Computed values

formula	space group	experimental value	theory	remark	bulk modulus K [GPa]
In5B2Sb3As4	R3m	-	PET-OMAD-S (machine-learned potential)	-	56
Hf2GeAs3	P-4m2	-	SevenNet-0 (machine-learned potential)	-	119
Al4P2BiSb	P-4m2	-	PBEsol	-	64
MoRu3Ge2	P4/mmm	-	SG4	-	269
HfNb3CN2	Imm2	-	MACE-MPA-0 (machine-learned potential)	-	257
CdHg3Zn2Se6	P1	-	MACE-MPA-0 (machine-learned potential)	-	44
LuBiO4	C2/c	-	PBEsol	-	144
ordered Cd0.5Mg0.5S0.25Te0.75	Pmm2	-	PBEsol	-	42
ordered Sn0.25Si0.75O2	P2/m	-	PET-OMAD-S (machine-learned potential)	-	259
Sc2AlHg	Fm-3m	-	LDA	-	91
Rb2HgTe	Fm-3m	-	PBEsol	-	15
Na3GaP2O8	C2/m	-	PBEsol	-	86
AlNi2Cu3	P6/mmm	-	HSE06	-	138
YInSe3	R3m	-	rev-vdW-DF2	-	34
Pb4P2IBr	P2/m	-	PBEsol+SOC	-	43
ordered AlP0.5As0.5	I-42d	-	PET-OMat-S+D3(BJ) (machine-learned potential)	-	81
Li6YLuAs4	C2/m	-	PET-MAD-S 1.6+D3(BJ) (machine-learned potential)	-	59
Ba6Sn2PbGe3	C2	-	PET-OMat-S (machine-learned potential)	-	27
BaSrFeTaO6	F-43m	-	PBE0	not the ground state	174
rock salt AgBr	-	bulk modulus = 40.6 GPa (rock salt, single crystal, from stiffness constants)	LDA	-	64
W3TaSi8	P4/mmm	-	PET-OMAD-S (machine-learned potential)	-	204
ordered PTeSe0.5S0.5	P-1	-	rev-vdW-DF2	-	17
TiAl	P-6m2	TiAl (γ, P4/mmm): bulk modulus = 111 GPa	r2SCAN	-	114
LiGaC	F-43m	-	PBEsol	-	129